{"formula": "Ti4GaS8", "sg": "F-43m", "case": "(001) surface, 9.8 Å film", "xc": "LDA", "WF [eV]": 5.15}